Formula & Symmetry & System & Method & Remark & Heat of formation [eV per atom] \\
\hline
Sn2CaS5 & Pmmn, no. 59 & - & optB88-vdW & doubtful: it includes the strain energy of another functional's geometry & -0.87 \\
Ba3SrSi8 & P-3m1 & - & PET-MAD-S 1.6 (machine-learned potential) & - & -0.43 \\
Ga3AlRh8Fe2Ag2 & I4/mmm, no. 139 & - & PET-OMat-S (machine-learned potential) & - & -0.35 \\
Mg4SiGeO8 & P3m1, no. 156 & - & HSE06 & - & -2.61 \\
Bi2Sc2Sb2Te9 & Cm, no. 8 & 2D slab, layer number N = 1 & N12 & doubtful: it includes the strain energy of another functional's geometry & -0.47 \\
Ga2AuAgZrMg2 & P2/m, no. 10 & - & LAK & doubtful: it includes the strain energy of another functional's geometry & -0.28 \\
Mg3CdZn2Te6 & Cm & - & HSE06 & - & -0.81 \\
SnGe2C3Si2 & P1, no. 1 & - & SevenNet-0 (machine-learned potential) & - & 0.33 \\
Nb2YLaO8 & I-4, no. 82 & - & HSE06 & - & -3.34 \\
Au3RbSe2 & P-3m1, no. 164 & - & MS2 & doubtful: it includes the strain energy of another functional's geometry & -0.34 \\
K2LiAlP2 & Ibam & - & PBEsol & - & -0.65 \\
PbCs2Ge2Te4 & C2/m, no. 12 & - & r2SCAN & - & -0.60 \\